Computed values

We ran HSE06 ΔSCF on r2SCAN geometries on an O atom (neighbours Ga at 1.85 Å (which has 4 O), In at 2.03 Å (5 O), In at 2.18 Å (5 O); 2.85 Å from the defect) at an O vacancy holding one H (charge +1; as H on metal; the missing O was bonded to 3 In; nearest metals In at 2.1 Å, In at 2.3 Å, In at 2.6 Å, In at 2.9 Å and In at 3.3 Å) in amorphous In-Ga-Zn-O (In:Ga:Zn = 5:1:6) (remark: not checked against measurements; a learned potential made the glass; without the cell's charged background, about 0.2 eV higher per unit of positive charge) and found that its O 1s XPS binding energy shift vs. the mean over O atoms in the defect-free film is 0.37 eV.
We ran HSE06 ΔSCF on r2SCAN+rVV10 geometries on an O atom (in C4H10AlO; bonded to C and Al; accepting 2 H bonds from N) of the adsorbed product of the step N-H* + AlMe2(OiPr) → N-AlMe(OiPr)* + CH4 on AlN(101̄0) with coadsorbed NH₂ and H, one on each first-layer Al and N atom, respectively (1.08 nm⁻² coverage) (remark: not checked against measurements; the product may have lower forms) and found that its O 1s BE shift (ref. O bound to C and Al in DMAI vapor) is -1.47 eV.
We ran r2SCAN ΔSCF on an O atom (neighbours Ga at 1.86 Å (which has 3 O), Zn at 1.93 Å (4 O), In at 2.15 Å (5 O); 2.1 Å from the defect) at an O vacancy (charge 0; the missing O was bonded to 3 Ga; nearest metals Ga at 1.7 Å, Ga at 1.9 Å, Ga at 2.4 Å, Ga at 2.8 Å and Zn at 3.3 Å) in amorphous InGaZnO4 (cooled at 3 K/ps) (remark: not checked against measurements; a learned potential made the glass) and found that its O 1s XPS binding energy shift vs. the mean over O atoms in the defect-free film is -0.40 eV.
When the Hᵢ–V_Ge complex in α-quartz germanium dioxide (charge -1, atom: O with 1 Ge at 1.68 Å, 1.6 Å from the defect) is calculated with HSE06 ΔSCF on r2SCAN geometries (remark: such values missed their lab check), the O 1s BE shift vs. pristine crystal is -3.36 eV.
When the Oᵢ–Nᵢ complex in 4H-silicon carbide (4H polytype, charge +1, on the C site with 4 Si at 1.89 Å, atom: O with 1 C at 1.46 Å and 2 Si at 1.68 to 1.73 Å, part of the defect) is calculated with PBEsol ΔSCF on r2SCAN geometries (remark: such values missed their lab check), the ΔEB(O 1s) relative to O_C (q = +2) is -0.28 eV.
We ran PBEsol ΔSCF on r2SCAN geometries on an O atom (bonded to 1 Si at 1.66 Å and 2 Hf at 2.23 to 2.27 Å; bonded to the added Si; 2.0 Å into the amorphous HfO2 from the electrode's outer plane) at Si on Ti's site (0.9 Å outside the electrode's outer plane) in a stack of TiN(001)/a-HfO₂/TiN(001) MIM structure with 5.2 added oxygen atoms per nm² (remark: atoms' shifts narrowly missed their lab check; one small model of the interface; the stack has a lower, rebuilt form; includes a wider rearrangement of the stack; atoms move off their sites; the shift's zero is unsure by a few tenths of an eV) and found that its O 1s core-level shift (CLS) referenced to the average binding energy 3 to 5.5 Å from the metal in amorphous HfO₂ with the defect absent is 0.47 eV, its initial-state binding-energy shift ΔE_init of O 1s w.r.t. the site average in pristine a-HfO₂ at a distance of 3 to 5.5 Å from the metal is 0.30 eV and its final-state binding-energy shift ΔE_final of O 1s w.r.t. the site average in pristine a-HfO₂ at a distance of 3 to 5.5 Å from the metal is 0.17 eV.
We ran LAK ΔSCF on r2SCAN geometries on an O atom (bonded to 2 Al at 1.80 to 1.82 Å and 1 Ti at 1.91 Å; 2.5 Å from the defect's centre; 1.8 Å into the amorphous Al2O3 from the electrode's outer plane) at an O vacancy (1.9 Å into the amorphous Al2O3 from the electrode's outer plane) in a stack of TiN(001)/a-Al₂O₃/TiN(001) MIM structure with 5.2 added oxygen atoms per nm² (remark: atoms' shifts narrowly missed their lab check; one small model of the interface; the stack has a lower, rebuilt form; the shift's zero is unsure by a few tenths of an eV) and found that its O 1s core-level shift (CLS) referenced to the average binding energy 3 to 5.5 Å from the metal in amorphous Al₂O₃ with the defect absent is -0.19 eV.
We ran r2SCAN ΔSCF on beta-gallium oxide (atom: O with 3 Ga at 1.84 to 1.94 Å, the higher in binding energy of 2 such) (remark: such values missed their lab check) and found that its O 1s BE shift referenced to the mean over O sites in the pristine host is 0.12 eV.
When the V_O–V_O complex in romarchite (tin monoxide) (charge +2, atom: O with 4 Sn at 2.15 to 2.43 Å, 2.4 Å from the defect) is calculated with PBEsol ΔSCF on r2SCAN geometries (remark: such values missed their lab check), the O 1s BE shift vs. pristine crystal is 0.24 eV.
We ran PBEsol ΔSCF on HSE06 geometries on an O atom (bonded to 4 Al at 1.83 to 2.01 Å; 2.2 Å from the defect's centre; 2.6 Å into the amorphous Al2O3 from the interface at the Ga face (0001) of Al0.25Ga0.75N) at an O vacancy (charge +2; 0.8 Å into the amorphous Al2O3 from the interface at the Ga face (0001) of Al0.25Ga0.75N) in a stack of Al2O3 on Al0.25Ga0.75N(0001) (remark: atoms' shifts narrowly missed their lab check; one small model of the interface; the glass has partly ordered) and found that its O 1s binding energy shift with respect to the same atom without the defect is 1.29 eV, its O 1s core-level shift in the initial-state approximation, with respect to the same atom in the absence of the defect is 1.53 eV and its O 1s chemical shift due to final-state effects, relative to the same atom in the defect-free system is -0.24 eV.
When an O atom (bonded to 2 Si at 1.59 to 1.61 Å with an angle of 153°; 4.7 Å into the amorphous SiO2 from the interface at the Si face (0001) of 4H-SiC) in a stack of SiO₂/4H-SiC (polar faces) is calculated with HSE06 ΔSCF (remark: atoms' shifts narrowly missed their lab check; one small model of the interface), the O 1s chemical shift from the average binding energy in the bulk-like region of the amorphous SiO₂ is -0.27 eV.
When the O atom (of those within 4 Å) whose 1s level changes most at an O vacancy (charge 0) in amorphous In-Ga oxide (In:Ga = 2:1) is calculated with LAK ΔSCF on r2SCAN geometries (remark: not checked against measurements; a learned potential made the glass; some sites may ionize in a larger cell; some sites include a lasting rearrangement of the glass), the mean shift in O 1s core-electron binding energy (ΔCEBE) across 6 sites, measured from the oxygen average in the defect-free film is 0.06 eV, the lowest O 1s core-level shift among 6 sites, relative to the mean O 1s binding energy of the defect-free film is -0.66 eV, the O 1s chemical shift with respect to the average O 1s binding energy in the defect-free film, highest of 6 sites is 0.87 eV and the O 1s XPS BE shift variability between sites (1 SD, n = 6) is 0.58 eV.
When an O atom (bonded to 1 Si at 1.55 Å; 2.9 Å from the defect's centre; 3.7 Å into the amorphous SiO2 from the interface) at a Si dangling bond (backed by three O) with added O (charge -1; 3.0 Å into the amorphous SiO2 from the interface) in a stack of SiO2 on Si(001) is calculated with r2SCAN ΔSCF on HSE06 geometries (remark: atoms' shifts narrowly missed their lab check; one small model of the interface; a bond of the stack has broken), the oxygen 1s binding energy minus its average over the interior of the amorphous SiO₂ lacking the defect is -4.21 eV.
When an O atom (bonded to 1 Ti at 1.77 Å and 1 Zr at 2.01 Å with an angle of 137°; 2.0 Å into the amorphous ZrO2 from the electrode's outer plane) in a stack of TiN(001)/a-ZrO₂/TiN(001) MIM structure with 5.2 added oxygen atoms per nm² is calculated with PBEsol ΔSCF on r2SCAN geometries (remark: atoms' shifts narrowly missed their lab check; one small model of the interface; the shift's zero is unsure by a few tenths of an eV), the O 1s CLS vs. mean BE in a-ZrO₂ at 3–5.5 Å from the metal is -0.32 eV, the initial-state O 1s binding-energy shift, referenced to the average in the a-ZrO₂ at 3–5.5 Å from the metal is 0.11 eV and the core-hole screening contribution to the O 1s shift with respect to the average line in the amorphous ZrO₂ between 3 and 5.5 Å from the metal is -0.43 eV.
We ran r2SCAN ΔSCF on a Sb_Hf center in HZO (HfZrO₄) [Pc] (polar orthorhombic phase, Hf and Zr in alternate (001) planes, charge -1, atom: O with 2 Zr at 2.12 to 2.16 Å, 1 Hf at 2.20 Å and 1 Sb at 2.32 Å, 2.3 Å from the defect) (remark: such values missed their lab check) and found that its O 1s core-level shift relative to the same site in the perfect crystal is -0.54 eV, its O 1s BE shift referenced to the mean over O sites in the pristine host is -0.33 eV, its initial-state component of the oxygen 1s XPS chemical shift, referenced to the same crystallographic site in the defect-free host is -0.30 eV and its final-state contribution to the O 1s core-level shift relative to the same site in the perfect crystal is -0.24 eV.
When an O atom (neighbours Zn at 1.90 Å (which has 3 O), Zn at 1.98 Å (4 O), Zn at 2.00 Å (4 O), In at 2.24 Å (6 O); 2.55 Å from the defect) at an O vacancy (charge +2; the missing O was bonded to 2 In and 2 Zn; nearest metals Zn at 2.1 Å, In at 2.1 Å, In at 2.5 Å, Zn at 2.7 Å and Zn at 3.3 Å) in amorphous In-Ga-Zn-O (In:Ga:Zn = 1:1:2) is calculated with r2SCAN ΔSCF (remark: not checked against measurements; a learned potential made the glass; without the cell's charged background, about 0.2 eV higher per unit of positive charge), the O 1s XPS binding energy shift vs. the mean over O atoms in the defect-free film is 0.30 eV.
We ran r2SCAN ΔSCF on HSE06 geometries on the mean line of the regular O atoms inside the amorphous SiO2 on the channel's lower face in a stack of HfO₂ on (001) Si with a nitrided SiO₂ IL (remark: one small model of the interface; includes this model's interface dipole) and found that its O 1s binding energy minus its mean inside the amorphous SiO₂ on the top side of the channel is 0.31 eV.
When an O atom (neighbours Zn at 1.85 Å (which has 3 O), In at 2.09 Å (5 O), Zn at 2.10 Å (4 O), Zn at 2.22 Å (4 O); 2.76 Å from the defect) at an O vacancy (charge 0; the missing O was bonded to 2 In and 3 Zn; nearest metals Zn at 1.7 Å, In at 2.0 Å, Zn at 2.2 Å, Zn at 2.6 Å and In at 2.6 Å) in In-Zn-O in the amorphous phase (In:Zn at. ratio 1:1) is calculated with HSE06 ΔSCF on r2SCAN geometries (remark: not checked against measurements; a learned potential made the glass), the O 1s XPS binding energy shift vs. the mean over O atoms in the defect-free film is 0.70 eV.
When an O atom (neighbours Ga at 1.80 Å (which has 4 O), Zn at 1.99 Å (4 O), In at 2.06 Å (4 O); 2.81 Å from the defect) at interstitial H (charge -1; as H on metal; nearest metals In at 1.8 Å, Ga at 2.7 Å, Ga at 2.7 Å, Zn at 2.8 Å and Zn at 2.9 Å) in amorphous In-Ga-Zn-O (In:Ga:Zn = 1:3:2) is calculated with r2SCAN ΔSCF (remark: not checked against measurements; a learned potential made the glass; usually not the lowest form at this charge; without the cell's charged background, about 0.2 eV higher per unit of positive charge), the O 1s XPS binding energy shift vs. the mean over O atoms in the defect-free film is -0.55 eV.
When an O atom (bonded to 2 Si at 1.65 to 1.66 Å with an angle of 139°; 2.6 Å from the defect's centre; 2.9 Å into the amorphous SiO2 from the Si/SiO2 interface at the channel's upper face) at an O vacancy (charge 0; 2.2 Å into the amorphous SiO2 from the Si/SiO2 interface at the channel's upper face) in a stack of Hf₀.₅Zr₀.₅O₂ on Si(001) with an interfacial SiO₂ layer is calculated with r2SCAN ΔSCF on HSE06 geometries (remark: atoms' shifts narrowly missed their lab check; one small model of the interface), the O 1s core-electron binding energy (CEBE) minus its mean inside the amorphous SiO₂ on the channel's top face without the defect is -0.40 eV.
We ran PBEsol ΔSCF on HSE06 geometries on an O atom (bonded to 4 Hf at 2.09 to 2.51 Å; 1.9 Å into the amorphous HfO2 from the interface) in a stack of amorphous HfO₂ film on amorphous In₃GaZn₂O₈ (remark: atoms' shifts narrowly missed their lab check; one small model of the interface; includes this model's interface dipole) and found that its O 1s chemical shift from the average binding energy in the bulk-like region of the amorphous In₃GaZn₂O₈ is -0.02 eV, its O 1s binding energy shift without final-state screening, measured from the average line inside the amorphous In₃GaZn₂O₈ is -0.16 eV and its ΔBE(O 1s) from final-state screening (vs. a-In₃GaZn₂O₈ interior average) is 0.14 eV.
We ran r2SCAN ΔSCF on r2SCAN+rVV10 geometries on an O atom (in CO; bonded to C) of reacted Co(CO)3(NO) (split into C2CoNO3 (on Al and Ru) and CO (on Ru)) on bare RuAl(110) (coverage 1.00 per nm²) (remark: not checked against measurements; other products may be lower) and found that its O 1s CLS vs. C-bonded O in gas-phase Co(CO)₃(NO) (WF of the adsorbate-free surface added) is -3.64 eV, its O 1s binding-energy shift excluding final-state relaxation, relative to O bound to C in gaseous Co(CO)₃(NO) and aligned to the vacuum level by adding the adsorbate-free work function is -1.03 eV and its final-state effect on the O 1s core-electron binding energy shift from O bonded to C in gaseous Co(CO)₃(NO), with energy scales aligned by adding the adsorbate-free surface's work function is -2.61 eV.
We ran HSE06 ΔSCF on an O atom (bonded to 1 Si at 1.67 Å and 2 Al at 1.79 to 2.00 Å; 3.0 Å into the amorphous Al2SiO5 from the interface at the N face (000-1) of GaN) in a stack of Al₂SiO₅ on (0001) GaN (remark: atoms' shifts narrowly missed their lab check; one small model of the interface) and found that its O 1s chemical shift from the average binding energy in the bulk-like region of the amorphous Al₂SiO₅ is 0.05 eV.
We ran HSE06 ΔSCF on r2SCAN geometries on B on Si's site next to interstitial Li in alpha-quartz SiO2 [P3221] (charge 0, atom: O with 1 B at 1.52 Å, 1 Si at 1.61 Å and 1 Li at 1.87 Å, 1.5 Å from the defect) (remark: such values missed their lab check) and found that its O 1s BE shift vs. pristine crystal is -0.62 eV.